DFT results

- RhCu₃H (P6₃mc): r²SCAN formation energy 0.00 eV/atom
- LuHfTaN₄ (P2₁), (101)-oriented surface: r²SCAN ionization potential 4.19 eV